Computed values

ordered SnSe₀.₆Te₀.₄ (space group Immm, No. 71) was studied in WC, where its formation energy equals -0.41 eV per atom.
Al1 Co1 Cu1 (space group I4mm, No. 107) was studied in GGA-PBEsol, where its formation energy equals -0.22 eV per atom.
Within rVV10, ordered V₂Te₀.₇₅Se₀.₂₅ (space group I4mm, No. 107) is found to have a formation energy of -0.17 eV per atom.
Br6 In2 Ra1 (space group R3, No. 146) was studied in r2SCAN+D3(BJ), where its formation energy equals -1.55 eV per atom.
Cu1 Ir2 Ta1 (space group Fm-3m, No. 225) was studied in PET-OMat-S (machine-learned potential), where its formation energy equals -0.39 eV per atom.
SrCaLa2Pt8 (space group C2/m) was studied in SG4, where its formation energy equals -0.73 eV per atom.
Within RPA@r2SCAN, K1 Na2 P1 (space group Fm-3m, No. 225) is found to have a formation energy of -0.42 eV per atom.
As1 Ru1 V1 (space group F-43m, No. 216) was studied in r²SCAN, where its formation energy equals -0.47 eV per atom.
Within r2SCAN+D3(BJ), Ag3 I4 Li1 (space group I-42m, No. 121) (remark: doubtful: it includes the strain energy of another functional's geometry) is found to have a formation energy of -0.72 eV per atom.
Within GGA-PBEsol, TiTaN (space group P4/mmm) is found to have a formation energy of -1.22 eV per atom.
C2 Hf1 W1 Zr1 (space group R3m, No. 160) was studied in r²SCAN, where its formation energy equals -0.71 eV per atom.
S1 Se5 Sn7 Te1 (space group R3m, No. 160) was studied in r²SCAN, where its formation energy equals -0.39 eV per atom.
Re1 S4 Zr1 (space group Cm, No. 8) was studied in r²SCAN (remark: doubtful: it includes the strain energy of another functional's geometry), where its formation energy equals -1.09 eV per atom.
CoIn2SnBi (space group P3m1) was studied in PET-OMat-S (machine-learned potential), where its formation energy equals 0.18 eV per atom.
Within r²SCAN, EuCo2P2 (space group I4/mmm) (remark: doubtful: it relaxed to a cell whose proportions differ from the given one's by over 8%) is found to have a formation energy of -0.94 eV per atom.
Fr2KIBr2 (space group C2/m) was studied in mBEEF (remark: doubtful: it includes the strain energy of another functional's geometry), where its formation energy equals -1.94 eV per atom.